Formula	Case	Theory	Remark	Result
bare amorphous HfO2	Cl atom (bonded to Hf of the surface) of reacted HCl (split into Cl (on Hf) and H (on O)), coverage 0.84 per nm²	r²SCAN+rVV10	one small patch, and a learned potential made the glass; other products may be lower	r(Cl_ads–Hf_surf) 2.39 Å; z coordinate relative to the highest non-hydrogen atom of the slab without adsorbate 0.5 Å
clean (112̄0) surface of the 4H polytype of SiC	Cl atom (bonded to Hf, and to Si of the surface; one of 2 alike) of intact adsorbed HfCl4, coverage 0.93 per nm²	r²SCAN+rVV10	-	d(Cl–Hf) 2.59 Å; r(Cl_ads–Si_surf) 2.21 Å; z coordinate relative to the highest non-hydrogen atom of the slab without adsorbate 2.0 Å